When Bi (phase not stated) is measured, the mean surface energy is 0.55 J/m² (523 K).
Q: What does PBE give for the (0001) face of rhombohedral Bi (11.5 Å film) (remark: doubtful: it includes the strain energy of another functional's geometry)?
A: The surface formation energy is 0.1 J/m^2.

Task: estimate the PET-MAD-S 1.6+D3(BJ) (machine-learned potential) result for the (10-10) face of LiCaP [P-62m] (12.0 Å film).
Answer: surface formation energy 1.3 J/m^2

Q: What does MACE-MPA-0 (machine-learned potential) give for the (110) face of PdNiSi2 [Pmm2] (11.4 Å film)?
A: The surface formation energy is 0.9 J/m^2.

Q: What does RPBE give for the (10-10) surface of w-BN [P63mc] (13.2 Å film) (remark: doubtful: it includes the strain energy of another functional's geometry)?
A: The surface formation energy is 2.0 J/m^2.

Q: What does MACE-MPA-0+D3(BJ) (machine-learned potential) give for the (0001) face of quartz-type GeO2 (19.0 Å film)?
A: The surface formation energy is 0.8 J/m^2.

Q: What does PBEsol give for the (010) face of Ti2HfCN2 [Imm2] (4.3 Å film)?
A: The surface formation energy is 1.8 J/m^2.

Task: estimate the PBEsol result for the (010) face of In2GaSb2As [Cm] (4.5 Å film) (remark: doubtful: it includes the strain energy of another functional's geometry).
Answer: surface formation energy 0.4 J/m^2

Q: What does PBE give for the (100) surface of HfTiN [Pmn21] (6.3 Å film)?
A: The surface formation energy is 2.4 J/m^2.

In experiments on Cu (fcc, Fm-3m), the mean surface energy is 1.7 J/m².
Q: What does PBEsol+D3 give for the (111) face of face-centered cubic Cu (12.6 Å film) (remark: doubtful: it includes the strain energy of another functional's geometry)?
A: The surface formation energy is 2.5 J/m^2.

Q: What does PBEsol give for the (0001) face of rhombohedral Sb [R-3m] (7.4 Å film)?
A: The surface formation energy is 0.3 J/m^2.

Task: estimate the PBE result for the (100) face of antiferrodistortive SrTiO3 (5.6 Å film).
Answer: surface formation energy 0.8 J/m^2

Task: estimate the PBE result for the (010) face of Ni2AlAs [Pmc21] (17.0 Å film).
Answer: surface formation energy 1.0 J/m^2

Task: estimate the PBEsol result for the (110) face of FeCoPtNi [Pmm2] (4.2 Å film).
Answer: surface formation energy 2.1 J/m^2

Q: What does r2SCAN give for the (100) face of R-MnO2 (9.0 Å film) (remark: not the ground state; doubtful: it includes the strain energy of another functional's geometry)?
A: The surface formation energy is 1.3 J/m^2.

As measured, the (110) surface of InP (F-43m) has a surface energy of 0.86 J/m² ((110) face, fracture surface energy).
Q: What does Vashishta (force field) give for the (110) face of zinc-blende InP [F-43m] (10.5 Å film)?
A: The surface formation energy is 0.6 J/m^2.

Q: What does PBEsol give for the (110) face of Co2Cu2Al [Imm2] (6.2 Å film)?
A: The surface formation energy is 1.8 J/m^2.